Simulation summary

crystal & symmetry & system & theory & remark & a$_{iso}$(¹¹⁹Sn) [MHz] & A$_{dip}$(¹¹⁹Sn) (A∥ = A$_{iso}$ + 2A_dip) [MHz] \\
\hline
rutile stannic oxide & P4$_{2}$/mnm & point defect In$_{\mathrm{Sn}}$, charge +1, spin 1, about C2v symmetry, nucleus: Sn with 6 O at 2.01 to 2.18 Å, 2.18 Å from the atom with the most spin, mean of 2 alike & PBEsol on HSE06 geometries & not a gapped ground state in this method; the isotropic part lacks core polarization & 76.1 & 2.00 \\